1. NaNi3O6 [C2/m, no. 12]: r2SCAN+U magnetisation 0.10 T
2. Ca2NiMnO6 [P312, no. 149]: r2SCAN+U magnetisation 0.28 T
3. Zr2Ni5Rh [Pbam]: DFT-r2SCAN magnetisation 0.031 T, spin polarisation at Fermi level -40 %
4. NbCo5 [Cmmm]: DFT-r2SCAN magnetisation 1.08 T, spin polarisation at Fermi level -65 %
5. ScCo5Zn7 [Imm2, no. 44]: DFT-r2SCAN magnetisation 0.50 T, spin polarisation at Fermi level 9 %
6. Ba24Sr5 [Cm, no. 8]: DFT-r2SCAN magnetisation 0.036 T, spin polarisation at Fermi level 5 %
7. CrNp2Cl8 [C2/m, no. 12]: r2SCAN+U+rVV10 magnetisation 0.17 T
8. Mg2Co5ZnB2 [P4/mbm, no. 127]: DFT-r2SCAN magnetisation 0.12 T, spin polarisation at Fermi level -4 %
9. Mn3CrSe8 [R-3m, no. 166]: r2SCAN+rVV10 magnetisation 0.51 T, spin polarisation at Fermi level 51 %
10. Li2CuCdF6 [C2/c, no. 15]: r2SCAN+U magnetisation 0.097 T
11. K3Tl3VBr8 [R-3m]: r2SCAN+U+rVV10 magnetisation 0.064 T
12. Mg2PtGaO6 [R3, no. 146]: DFT-r2SCAN magnetisation 0.10 T, spin polarisation at Fermi level -47 %
13. TiPdBi [I4/mmm, no. 139]: DFT-r2SCAN magnetisation 0.21 T, spin polarisation at Fermi level 27 %
14. Eu(H2PO4)2 [P1]: r2SCAN+rVV10 magnetisation 0.52 T
15. MgNi2 [P63/mmc, no. 194]: DFT-r2SCAN magnetisation 0.22 T, spin polarisation at Fermi level -57 %
16. Cs5GaAs2 [R-3m, no. 166]: r2SCAN+rVV10 magnetisation 0.009 T, spin polarisation at Fermi level 21 %